Q: What does rev-vdW-DF2 give for a freestanding sheet of SnGeS2Se2 in Cm (2 layers) (remark: doubtful)?
A: The VBM depth below vacuum is 5.9 eV.

Task: estimate the WC result for PdSe2 in Pa-3.
Answer: mean density of states in a window of roughly ±0.4 eV centred on E_F 0.574 states/eV per atom

Q: What does PBEsol give for HfSi2C3 in Imm2?
A: The V/N is 12 Å³ per atom.

Q: What does PBEsol give for the (110) surface of RhPt2Al3 in P4/mmm (4.1 Å film)?
A: The E_surf is 1.8 J/m2.

Q: What does PBEsol give for Be4SbAsN6 in Cm?
A: The electron effective mass is 0.39 mₑ.

Task: estimate the WC result for Ni on the Si site (site 2 of 2) in 4H-SiC (1 in 16) (remark: doubtful: the moment doesn't fit the electron count, so bands are partly filled on this k-mesh).
Answer: net spin magnetic moment per cell 0.812 μB and highest spin moment of any atom 0.350 μB

Q: What does HSE06 give for Sc on the Gd site in GdLa3O in Cmmm (1 in 6) (remark: doubtful: it includes the strain energy of another functional's geometry)?
A: The energy of substitution is -0.1 eV.

Q: What does mBEEF give for Y3Co2Zn in P4/mmm (remark: doubtful: it includes the strain energy of another functional's geometry)?
A: The formation energy from the elements is -0.3 eV/atom.